Crystal	System	Method	Remark	Smallest bonded Ti–N distance [angstrom]	Largest bond length d(Ti–N) [angstrom]	Ti–Cl bond length to the adsorbate [angstrom]
TiN(100) (clean surface)	surface Ti atom (bonded to 5 N, and to Cl of the adsorbate; level with the adsorbate-free surface's top heavy atom; one of 3 alike) beside intact adsorbed GaCl3, at a coverage of 0.86/nm²	r2SCAN+rVV10	partly dissociated, with a bond stretched by over 18%; at best metastable, as a reacted form is lower	2.08	2.19	2.45